Task: estimate the DFT (PBEsol) result for As3Ba4BiO10 in P1, triclinic (lattice fixed to that of Ba4BiSb3O10).
Answer: lowest optical phonon frequency at Γ (imaginary shown as negative) 39.59 1/cm, mean electronic dielectric constant ε∞ 4.486 and direction-averaged n(0) 2.118